First-principles data

According to SevenNet-l3i5 (machine-learned potential), the (0001) surface of GaAlO3 in R-3 (8.8 Å film) has a surface energy of 0.88 J/m2.
According to DFT-LDA, the (1 1 0) face of fluorite-type cobalt disilicide in #225 (7.5 Å film) (remark: doubtful: it includes the strain energy of another functional's geometry) has a surface energy of 2.10 J/m2.
At the PET-OMAD-S (machine-learned potential) level, the (1 1 0) face of cubic double perovskite Ba2CaMoO6 (11.8 Å film) shows a surface energy of 0.92 J/m2.
At the DFT (PBE) level, the (11-20) face of rhombohedral Co1 Ni1 Si4 in #166 (3.8 Å film) (remark: doubtful: it includes the strain energy of another functional's geometry) shows a surface energy of 1.47 J/m2.